{"formula": "β-Si3N4(0001) with 6.0 NH2 and 6.0 NH per nm²", "case": "band of the scissor of NH2 bonded to Si (mixed with the scissor of NH2 bonded to Hf; scissor of NH2 bonded to Hf and Si; 4 modes per cell) at the reacting site after the step N-HfCl(NH2)2* + NH3 → N-Hf(NH2)3* + HCl (earlier: HfCl4 binds at N-H and loses Cl as HCl, then NH3 replaces the grafted group's Cl with NH2, releasing HCl (twice)), 1.5 nm² cell", "xc": "rev-vdW-DF2", "remark": "not checked against measurements; the product may have lower forms", "IR intensity per cell with the field normal to the surface [km/mol]": 86}
{"formula": "α-cristobalite SiO2(101) with 4.9 single silanols per nm²", "case": "band of the Si-O stretch of OH bonded to Si (mixed with the bend of OH bonded to Si; motion of the slab's own bonds; the higher in wavenumber of 2 such; 2 modes per cell) at the reacting site after the step O-H* + Hf(MeCp)2Me(OMe) → O-Hf(MeCp)2Me* + MeOH, 1.6 nm² cell", "xc": "r2SCAN+rVV10", "remark": "not checked against measurements; the product may have lower forms", "IR intensity per cell with the field normal to the surface [km/mol]": 12}
{"formula": "H/Si(001)-(2×1) (fully covered apart from the reacting sites)", "case": "band of the symmetric Ge-H stretch of GeH3 bonded to Sn (one mode per cell) at the reacting site after the step Ge2H6(g) → GeH3* + GeH3* (at the two atoms of one dimer (bare Si and bare Sn)), 2.4 nm² cell", "xc": "rev-vdW-DF2", "remark": "not checked against measurements; the product may have lower forms", "IR intensity per cell with the field normal to the surface [km/mol]": 40}
{"formula": "amorphous InGaZnO4 slab bearing 6.9 OH per square nanometer of surface", "case": "band of the O-H stretch of hydrogen-bonded OH bonded to Al and In (one mode per cell) at the reacting site after the step O-AlCl2* + H2O → O-AlCl(OH)* + HCl (earlier: AlCl3 monomer binds at O-H and loses Cl as HCl), 1.2 nm² cell", "xc": "rev-vdW-DF2", "remark": "not checked against measurements; one small patch, and a learned potential made the glass; the product may have lower forms", "IR intensity per cell with the field normal to the surface [km/mol]": 100}
{"formula": "bare iridium (111) substrate", "case": "band of the antisymmetric Mo-Cl stretch of Cl bonded to Ir and Mo (one mode per cell) at the reacting site after the step MoOCl4 → MoOCl3* + Cl*, 1.0 nm² cell", "xc": "rev-vdW-DF2", "remark": "not checked against measurements; the product may have lower forms", "IR intensity per cell with the field normal to the surface [km/mol]": 0.0}
{"formula": "hydroxylated monoclinic HfO2(-111) with terminal and bridging OH densities of 2.3 and 2.3 nm⁻² respectively", "case": "band of the torsion of OH bonded to Hf (mixed with the Hf-O stretch of OH bonded to Hf; one mode per cell) at the reacting site before the step O-H* + AlEt3 → O-AlEt2* + C2H6, 1.3 nm² cell", "xc": "r2SCAN+rVV10", "remark": "not checked against measurements", "IR intensity per cell with the field normal to the surface [km/mol]": 61}
{"formula": "bare Mo(110)", "case": "band of the C-H stretch of CH3 bonded to N (the lower in wavenumber of 2 such; 2 modes per cell) at the reacting site before the step NMe2* → MeN=CH2* + H* (earlier: NMe2 is adsorbed alone), 1.1 nm² cell", "xc": "r2SCAN+rVV10", "remark": "not checked against measurements", "IR intensity per cell with the field normal to the surface [km/mol]": 13}
{"formula": "clean (100) face of germanium with p(2×2)-ordered buckled dimers", "case": "band of the C-H stretch of CH3 bonded to N (the lower in wavenumber of 2 such; one mode per cell) at the reacting site after the step SiMe3(NMe2) → SiMe3* + NMe2*, 1.3 nm² cell", "xc": "rev-vdW-DF2", "remark": "not checked against measurements; the product may have lower forms", "IR intensity per cell with the field normal to the surface [km/mol]": 0.0}
{"formula": "bare ruthenium (0001) substrate", "case": "band of the bend of CH bonded to two C and Ru (mixed with the bend of CH bonded to two C; the 3rd highest in wavenumber of 6 such; 2 modes per cell) at the reacting site before the step C5H5* + H* → CpH (earlier: CpH dissociates at a bond to H), 1.0 nm² cell", "xc": "GGA-PBEsol", "remark": "not checked against measurements", "IR intensity per cell with the field normal to the surface [km/mol]": 0.9}
{"formula": "hydroxylated α-Al2O3(0001) with a bridging OH density of 15.3 nm⁻²", "case": "band of the bend of CH bonded to two C and Ru (mixed with the bend of OH bonded to two Al; the 5th highest in wavenumber of 5 such; 6 modes per cell) at the reacting site after the step O-H* + RuCp2 → O-Ru(C5H5)* + CpH, 1.4 nm² cell", "xc": "r2SCAN+rVV10", "remark": "not checked against measurements; the product may have lower forms", "IR intensity per cell with the field normal to the surface [km/mol]": 100}